First-principles data

AsRhTe (No. 29)
functional: DFT (PBEsol)
remark: doubtful
mean electronic relative permittivity: 24.84
mean lattice thermal conductivity at 300 K: 18.46 W/(m K)
mean lattice thermal conductivity at 300 K with a single isotope of each element: 19.18 W/(m K)
long-wavelength refractive index (mean over directions): 4.984

BaBiBrCd (No. 166)
functional: DFT (PBEsol)
volume: 34.6 Å³ per atom

STe$_{4}$Zn$_{5}$ (No. 160), +1.12% shear strain between [11-20] and [0001]
functional: Stillinger-Weber (force field)
energy relative to the unstrained cell: 0.242 meV/atom
shear stress: 0.260 GPa

D022 NbPd$_{3}$ (No. 139)
functional: DFT (PBEsol)
remark: without LO-TO splitting
highest zone-center phonon: 211 cm⁻¹

NiAs-type ScTe, +1% biaxial strain in the (11-20) plane
functional: DFT (PBEsol)
density of states within about 0.2 eV of the Fermi level: 0.821 states/eV per atom
mean Fermi velocity: 3.089 10⁵ m/s
energy relative to the unstrained cell: 1.992 meV/atom
mean in-plane stress, positive in tension: 1.207 GPa

La3N2 (R-3m)
functional: HSE06+D3(BJ)
remark: without LO-TO splitting
highest zone-center phonon: 374 cm⁻¹

HfSi2C3 (Imm2)
functional: LAK
remark: doubtful: it includes the strain energy of another functional's geometry
formation energy: -0.16 eV per atom

Ga$_{2}$MgS$_{4}$ (No. 63)
functional: r2SCAN0
calculated smallest direct gap: 2.126 eV